Calculated properties

CCSD(T)//ωB97X-D3(BJ) predicts that the gas-phase dissociative ionization e⁻ + Sn(iPr) → Sn + iPr⁺ + 2 e⁻ (remark: not checked against measurements; an atom's spin-orbit lowering may be too small) has a thermochemical threshold at 0 K of 9.30 eV.
LAK on r2SCAN geometries gives an H atom (neighbours In at 1.87 Å (which has 5 O), In at 2.03 Å (5 O); nearest O at 2.55 and 2.76 Å) at interstitial H (charge -1; as H on metal; nearest metals In at 1.9 Å, In at 2.0 Å, In at 2.8 Å, In at 3.1 Å and In at 3.4 Å) in amorphous In-Ga-Zn oxide (In:Ga:Zn = 2:2:1) (remark: such values missed their lab check, which had only other elements; a learned potential made the glass; usually not the lowest form at this charge) a ²H quadrupole coupling constant C_Q of 0.060 MHz and an EFG tensor asymmetry of 0.11.
B2GP-PLYP-D3(BJ)//ωB97X-D3(BJ) predicts that the F-loss channel forming TaHF⁻ in DEA to gaseous TaHF2 (remark: not checked against measurements; a ground state's spin is unsure; spin-contaminated) has a thermochemical threshold at 0 K of 5.90 eV.
HSE06-D3//r2SCAN+rVV10 predicts that HF on amorphous Si3N4 bearing F and NH at 4.3 and 4.3 per nm², respectively (intact molecule, surface coverage 0.86 nm^-2) (remark: not checked against measurements; one small patch, and a learned potential made the glass; the surface is metastable, as it has a lower form) has an E_ads (negative for stable adsorption) of -0.57 eV.
r²SCAN predicts that S at the Σ9 (111)/(-1-15)[1-10] asymmetric tilt grain boundary in fcc Cu (substituting for Cu, 3.01 solute atoms per nm²) (remark: a lower structure may exist) has a smallest distance between an sulfur atom and any copper atom of 2.41 angstrom, a shortest S–S interatomic distance of 2.53 angstrom, a Bader-analysis charge state of the sulfur solute (negative = electrons gained) of -0.62 e and a normal expansion relative to the clean grain boundary of 0.12 angstrom.
r2SCAN+rVV10//rev-vdW-DF2 gives IrCl(CO)3 on Ir(111) (remark: the same calculation in rev-vdW-DF2 missed its lab check) an adsorption energy (negative values indicate binding) of -3.95 eV and a formation energy relative to Ir(s), CH4(g), H2O(g), HCl(g) and H2(g) of 3.24 eV.
PBE0-D3(BJ) gives the gas-phase reaction SnH3(OMe) → SnH4 + HCHO (remark: not checked against measurements) a molar enthalpy of reaction, Δ_rH_m, at 298 K of 103.8 kJ mol⁻¹ and an entropy change of the reaction at 298 K and 1 bar of 125 J/(mol K).
PBEsol (partly with r2SCAN force constants) + T-matrix and Boltzmann transport gives a Fe atom occupying an In lattice site (Fe_{In}) in ZnInGaO4 (indium gallium zinc oxide) (R3m) (ordered approximant, q = +2 defect with 3 unpaired e⁻, 1E20 defects/cc, free-carrier scattering not included) (remark: the same calculation in r2SCAN missed its lab check on dopants that give free carriers; the defect's scattering is probably a little low; leaves out scattering by the defect's spin or reorientation; the change in the bonds probably reaches beyond the atoms calculated; the real, disordered material conducts heat much less well) a mean inverse phonon lifetime at 0.5 THz from defect-induced force-constant changes alone of 0.064 ns⁻¹, a mean inverse phonon lifetime at 1 THz from defect-induced force-constant changes alone of 0.86 ns⁻¹, a mean inverse phonon lifetime at 1.5 THz from defect-induced force-constant changes alone of 4.5 ns⁻¹, a mean inverse phonon lifetime at 2 THz from defect-induced force-constant changes alone of 29 ns⁻¹, a mean inverse phonon lifetime at 3 THz from defect-induced force-constant changes alone of 43 ns⁻¹ and a mean inverse phonon lifetime at 4 THz from defect-induced force-constant changes alone of 88 ns⁻¹.
r²SCAN gives the N–vacancy pair moving on the As sublattice in CuAu-I ordered As2GaIn (P-4m2) (an ordered alloy, path: the lowest for long-range travel along one line, charge +1) (remark: a rival form or path lies close; not checked against measurements) an energy barrier to migration with the cell volume changed hydrostatically by -1.5% of 2.520 eV, an energy barrier to migration with the cell volume changed hydrostatically by +1.5% of 2.410 eV, a migration barrier Em (ε_biaxial = -2%, (001) plane) of 2.319 eV, a migration barrier Em (ε_biaxial = +2%, (001) plane) of 2.593 eV, a migration energy at -1% strain under uniaxial stress along [100] of the tetragonal cell, most favorable orientation of 2.412 eV and a migration energy at +1% strain under uniaxial stress along [100] of the tetragonal cell, most favorable orientation of 2.478 eV.
scalar-relativistic r2SCAN predicts that an isolated system of one neutral hydrogen atom and one neutral cadmium atom (lowest-energy state found, classical scattering from the repulsive branch, Cd incident on H at rest, as a function of laboratory energy) (remark: not checked against measurements) has a nuclear stopping cross section at 11252 eV of 213 eV Å², a nuclear stopping cross section at 33757 eV of 311 eV Å², a nuclear stopping cross section at 112522 eV of 381 eV Å² and a nuclear stopping cross section at 337565 eV of 365 eV Å².
r2SCAN+rVV10 gives wurtzite AlN co-doped with Be (16.7% of cation sites) and Sn (16.7% of cation sites) (fully relaxed, single Al32Be8Sn8N48 SQS) a mean Born effective charge of Al, ⊥ c of 2.56 e, a mean Z*zz of Al (z ∥ c) of 2.70 e, a mean Born effective charge of Be, ⊥ c of 1.83 e, a mean Z*zz of Be (z ∥ c) of 1.89 e, a mean Born effective charge of Sn, ⊥ c of 3.18 e and a mean Z*zz of Sn (z ∥ c) of 3.60 e.
harmonic transition-state theory on rev-vdW-DF2 predicts that bond scission in TiI4* yielding TiI3* + I* on TiSi2(111) (Strukturbericht C54, Si-terminated, 8.8 preadsorbed Si* per nm²) (slab area 1.36 × 10⁻¹⁴ cm² per cell) (remark: this method missed its lab check on clean surfaces' barriers; may be too fast, as any rise to the separated fragments isn't counted) has a log10 k_fwd (s⁻¹) at 200 °C of 10.4, a log10 k_fwd (s⁻¹) at 300 °C of 10.7, a log10 k_fwd (s⁻¹) at 400 °C of 10.9 and a log10 of the reaction probability per gas-surface collision at 300 °C of 0.0.
transition-state theory on ωB97M-V//r2SCAN+rVV10 predicts that the reaction pyrrole → NC4H4* + H* (by N-H scission, opening one of the surface's Si-O bonds) on amorphous SiO2 with 4.1 OH/nm² (in-plane cell area 1.45 nm², pressure of the gas 10 Pa) (remark: r2SCAN+rVV10 missed its lab check on sticking probabilities; one patch of a glass that a learned potential made; the adsorbed and transition states count from slightly different forms of the surface; the product can fall back, so it assumes a further step that takes 1 s; the slab has a lower form; with estimated vibrations) has a log10 of net reaction events per site per second at 150 °C, disregarding competing reactions of -16.7, a log10 of net reaction events per site per second at 250 °C, disregarding competing reactions of -13.8, a log10 of net reaction events per site per second at 350 °C, disregarding competing reactions of -13.1 and a log10 of net reaction events per site per second at 450 °C, disregarding competing reactions of -13.2.
PBEsol on rescaled r2SCAN geometries predicts that a single Cl atom inserted into amorphous MoN (in one cell, at the highest saddle of the easiest endless path, with nearby atoms Mo 2.24, Mo 2.32, Mo 2.41, Mo 2.43, N 2.44, N 2.47, N 2.56 Å away, without zero-point energy) (remark: not checked against measurements; for H in metallic glasses such barriers are mostly above the measured ones; a learned potential made the glass) has a per-atom permeation barrier relative to gaseous Cl2 of 2.79 eV.
CCSD(T)//ωB97X-D3(BJ) predicts that the gas-phase dissociative ionization e⁻ + InH3(NHMe2) → InH3 + HNMe2⁺ + 2 e⁻ (remark: not checked against measurements) has a thermochemical threshold at 0 K of 9.25 eV.
PBEsol (partly with r2SCAN force constants) + T-matrix and Boltzmann transport predicts that a Mg atom occupying an In lattice site (Mg_{In}) in cubic indium sesquioxide (C2 site of the In sublattice, net charge +1, 1x10^20 defects per cm^3, ignoring scattering by free electrons and holes) (remark: the same calculation in r2SCAN missed its lab check on dopants that give free carriers; the defect's scattering is probably a little low) has a mean inverse phonon lifetime at 0.5 THz from defect-induced force-constant changes alone of 0.057 ns⁻¹, a mean inverse phonon lifetime at 1 THz from defect-induced force-constant changes alone of 0.91 ns⁻¹, a mean inverse phonon lifetime at 1.5 THz from defect-induced force-constant changes alone of 5.1 ns⁻¹, a mean inverse phonon lifetime at 2 THz from defect-induced force-constant changes alone of 21 ns⁻¹, a mean inverse phonon lifetime at 3 THz from defect-induced force-constant changes alone of 66 ns⁻¹ and a mean inverse phonon lifetime at 4 THz from defect-induced force-constant changes alone of 70 ns⁻¹.
scalar-relativistic ωB97M-V predicts that an isolated system of one neutral rubidium atom and one neutral rhenium atom (lowest state found, impact parameter b = 0, vs. Ecm) (remark: not checked against measurements; lacks spin-orbit coupling, which matters here) has a minimum internuclear distance at a collision energy of 1 eV of 2.443 angstrom, a minimum internuclear distance at a collision energy of 3 eV of 2.111 angstrom, a minimum internuclear distance at a collision energy of 10 eV of 1.754 angstrom, a minimum internuclear distance at a collision energy of 30 eV of 1.484 angstrom and a minimum internuclear distance at a collision energy of 100 eV of 1.189 angstrom.
transition-state theory on r2SCAN+rVV10 gives the reaction MoOCl4 → MoOCl3* + Cl* at a full inhibitor layer of butanethiol (bound by BuSH → C4H9* + S* + ½ H2; 2.7 per nm²) on clean (110) surface of tungsten (in-plane cell area 1.48 nm², pressure of the gas 10 Pa) (remark: not checked against measurements; an unconfirmed saddle; the inhibitors move aside, over an unknown barrier; with estimated vibrations) an activation energy for reaction out of the adsorbed state from the Arrhenius equation at 400 °C of 0.45 eV, a log10 of the pre-exponential factor for the reaction from the adsorbed state in s⁻¹ at 400 °C of 13.2, a log10 of the rate constant from the adsorbed state in s⁻¹ at 400 °C of 9.8, a log kb (base 10, backward reaction, s⁻¹) at 400 °C of 4.3 and a log10 of the reaction probability per surface collision at 400 °C of 0.0.
harmonic transition-state theory on rev-vdW-DF2 predicts that the decomposition of surface-bound CH3CH(CH3)OH to surface-bound CH3C(CH3)OH and hydrogen adatom on Co(0001) (remark: this method missed its lab check on barriers) has a log10 k_fwd (s⁻¹) at 200 °C of 3.8, a log10 k_fwd (s⁻¹) at 300 °C of 5.3, a log10 k_fwd (s⁻¹) at 400 °C of 6.4, a log10(k_rev/s⁻¹) at 300 °C, per site at unit coverages of 7.2 and a log10 of the reaction probability per gas-surface collision at 300 °C of -5.4.
r²SCAN gives interstitial vanadium in diamond cubic silicon (Fd-3m) (remark: this charge state isn't settled; may be far off, from a poor partition) a Bader charge on V for defect charge state q = +1 of 0.93 e and a Bader charge on V for defect charge state q = 0 of 0.78 e.
HSE06 predicts that a Be atom occupying a B lattice site (Be_{B}) in zinc-blende boron nitride (lowest-energy structure taken separately for each charge) (remark: not checked against measurements) has an isotropic elastic dipole in charge state -1 with the Fermi level at the VBM (positive for lattice expansion) of 6.8 eV.
PBEsol + non-self-consistent spin-orbit coupling on rescaled r2SCAN geometries gives a freestanding 0.51 nm (10-10) film of TaN (tantalum mononitride) (P-6m2) (4 atomic layers thick, inequivalent surfaces, Ta termination on top, current in the [0001] direction at 300 K) (remark: not checked against measurements; a lower magnetic state may have been missed) a ballistic conductance per unit width for a Fermi level shift of -0.2 eV of 6.67 G₀/nm, a ballistic conductance per unit width for a Fermi level shift of -0.1 eV of 5.40 G₀/nm, a ballistic conductance per unit width for a Fermi level shift of +0.1 eV of 4.22 G₀/nm and a ballistic conductance per unit width for a Fermi level shift of +0.2 eV of 4.45 G₀/nm.
r²SCAN predicts that oxygen vacancy with incorporated fluorine near the interface between amorphous Al2O3 and the amorphous In3GaZn2O8 beneath it (2.2 Å from interface 1 on the amorphous Al2O3 side) (remark: one site in one model; not checked against measurements) has a binding energy Eb referenced to an isolated F atom, positive for a bound state, with the defect charge unchanged at +1 of 6.86 eV.
HSE06 + Boltzmann transport with a constant mean free path predicts that CaSnZn (P63mc) (crystal structure from r2SCAN) (remark: the same calculation in r2SCAN missed its lab check; the mean Hall coefficient's sign depends on the scattering that is assumed) has a 295 K ordinary Hall coeff. (low field, B along a, − for electrons, + for holes) of -0.547 ×10⁻¹⁰ m³/C, an ordinary weak-field Hall coefficient at 295 K with the field along the c axis (negative for electron-like carriers) of -23.7 ×10⁻¹⁰ m³/C and an ordinary Hall effect (OHE) coefficient averaged over orientations at 295 K (weak field, negative for electrons) of -8.26 ×10⁻¹⁰ m³/C.